We ran LDA on Ga₃Al₂AsSb₄ (Cm) (remark: doubtful) and found that its density of states within about 0.4 eV of the Fermi energy is 0.033 states/eV per atom.